Within DFT (PBEsol), the band of the Si-O stretch of OH bonded to Si (mixed with the motion of the slab's own bonds; the higher in wavenumber of 2 such; 4 modes per cell) at the reacting site before the step O-H* + O-MoOCl3* → (O)2MoOCl2* + HCl (earlier: MoOCl4 binds at O-H and loses Cl as HCl) on amorphous SiO2 surface model (OH coverage = 4.1 nm⁻²) (in-plane cell area of 1.5 nm²) (remark: not checked against measurements; one small patch, and a learned potential made the glass) is found to have an infrared intensity per cell for polarization perpendicular to the surface of 450 km/mol.